First-principles data

Task: estimate the PBEsol ΔSCF on r2SCAN geometries result for an N atom (bonded to 6 Ti at 2.10 to 2.20 Å; 2.9 Å from the defect's centre; 4.3 Å into the electrode from the electrode's other outer plane) at O on N's site (4.3 Å into the electrode from the electrode's outer plane) in a stack of metal-insulator-metal stack of monoclinic (010) ZrO$_{2}$ with (001) TiN electrodes and an additional oxygen dose of 5.5 × 10¹⁴ atoms/cm² (remark: atoms' shifts narrowly missed their lab check; one small model of the interface).
Answer: core-level N 1s binding energy (from the Fermi level, calibrated to one measured line) 397.35 eV, core-level N 1s binding-energy shift (relative to the mean line inside the electrode without the defect) -0.05 eV, initial-state part of the N 1s shift (relative to the mean line inside the electrode without the defect) -0.05 eV and final-state (screening) part of the N 1s shift (relative to the mean line inside the electrode without the defect) 0.00 eV

Q: What does HISS give for interstitial hydrogen near the interface between amorphous Y$_{2}$O$_{3}$ and the underlying amorphous SiO$_{2}$ (1.3 Å from interface 1 in a-SiO$_{2}$, bonded to 1 O for q = +1 and to 1 Si for q = -1) (remark: one site in one model; a metastable level in HSE06; includes a wider rearrangement of the stack; not converged with the cell's size; the same calculation in HSE06 missed its lab check)?
A: The transition level above valence band of amorphous Y2O3 (0/-1) is 1.31 eV.

Task: estimate the r2SCAN+rVV10 result for the etch step *Ga + *AsH2 + HF(g) → *Ga-F + AsH3(g) (HF turning AsH2 into AsH3; once the site has reacted with 2 HF) on pristine GaAs(110) (cell area 1.35 nm²).
Answer: Ga-F distance at the transition state (a bond that the reaction forms) 1.90 Å, As-H distance at the transition state (a bond that the reaction forms) 1.64 Å, F-H distance at the transition state (a bond that the reaction breaks) 1.28 Å, As-Ga distance at the transition state (a bond that the reaction breaks) 2.46 Å and lower bound on the transition state's imaginary frequency 428 cm-1

Q: What does r²SCAN give for an O vacancy holding one H in amorphous In-W oxide (In:W = 5:1) (charge -1, with H bonded to In at 1.80 Å, In at 2.01 Å, and 2.46 Å from the nearest O) (remark: a learned potential made the glass; this method's wavenumbers just missed their lab check)?
A: The highest harmonic wavenumber of H is 1592 cm-1 and the Bader charge of H is -0.45 e.

Task: estimate the RPBE ΔSCF on r2SCAN+rVV10 geometries result for a C atom (bonded to 2 H and 2 C; one of 2 alike) of intact adsorbed BuSH on clean RuAl(110) surface (surface coverage 1.00 nm⁻²) (remark: not checked against measurements; at best metastable, as a reacted form is lower; the hole is probably overscreened in this small cell; a charge-transfer final state, so the main line may lie higher).
Answer: core-level C 1s binding-energy shift (relative to C bonded to 2 H and 2 C in gaseous BuSH, the higher in binding energy of 2 such, after adding the adsorbate-free surface's work function) -0.58 eV

Task: estimate the r2SCAN+rVV10 result for Ca adatom on a free-standing 1H-WS$_{2}$ monolayer with a nearest-neighbour S divacancy in the top layer (at the top of the penetration barrier).
Answer: height above the sheet's mid-plane -0.15 Å, Bader charge of Ca 1.21 e, Hirshfeld moment of Ca 0.01 μB, net spin moment 0.0 μB, shortest Ca-S distance 2.55 Å and shortest Ca-W distance 2.61 Å

Q: What does transition-state theory on r2SCAN+rVV10 give for a single Au atom adsorbed on the Cu(110) surface at a biaxial tensile strain of 3% (remark: not checked against measurements; the prefactor is assumed, and may be tenfold off)?
A: The rate per path of exchange with a surface atom (25 °C) is 170000 s⁻¹, the rate per path of exchange with a surface atom (100 °C) is 4.1e+06 s⁻¹, the rate per path of exchange with a surface atom (250 °C) is 1.6e+08 s⁻¹ and the rate per path of exchange with a surface atom (400 °C) is 1.2e+09 s⁻¹.

Q: What does r2SCAN+rVV10 give for the reaction H2 → H* + H* (dissociative adsorption) on O-precovered W(110) (0.5 ML, 3-fold hollows, 2×1 overlayer) (1.13 nm² supercell)?
A: The H-H distance at the transition state (a bond that the reaction breaks) is 0.76 Å and the lower bound on the transition state's imaginary frequency is 271 cm-1.

Task: estimate the rev-vdW-DF2 result for the CH$_{3}$CCHC(CH$_{3}$)O adsorbate on the Co/Si-terminated CoSi$_{2}$(110) facet.
Answer: shortest bond from adsorbate C to surface Si 1.88 Å, shortest bond from adsorbate C to surface Co 2.10 Å, shortest bond from adsorbate O to surface Si 1.74 Å, longest C-C bond length within the adsorbate 1.51 Å and C-O bond length within the adsorbate 1.35 Å

Task: estimate the rev-vdW-DF2 with HSE06 band edges result for Si$_\text{La}$ in rhombohedral LaAlO$_{3}$ (Δμ$_{i}$ = 0 for all elements, relative to the elemental phases) (remark: not checked against measurements).
Answer: formation energy with Fermi level in mid gap 6.08 eV and most stable charge with Fermi level in mid gap 1 e

Task: estimate the HSE06 on r2SCAN geometries result for a Zn atom (bonded to 3 O; to 4 O without the defect; 3.86 Å from the defect) at an O vacancy holding one H (charge +1; as H on metal; the missing O was bonded to 1 Ga and 3 Zn; nearest metals Zn at 1.7 Å, Zn at 2.1 Å, Ga at 2.7 Å, Zn at 2.7 Å and Ga at 3.5 Å) in amorphous indium gallium zinc oxide with an atomic ratio of In:Ga:Zn = 1:3:6 (remark: such values missed their lab check; a learned potential made the glass).
Answer: quadrupole coupling C_Q of ⁶⁷Zn 49.4 MHz

Q: What does ωB97X-D3(BJ) give for the transition state of the gas-phase protolysis SiH2I2 + HBr → SiHBrI2 + H2 (singlet path)?
A: The H-H distance (forming bond) is 0.91 Å and the H-H Mayer bond order (forming bond) is 0.45.